First-principles data

According to PBEsol+DMFT, TiPdSi(010) in Pnma (5.6 Å film) has a computed E_gap of 0.0 eV.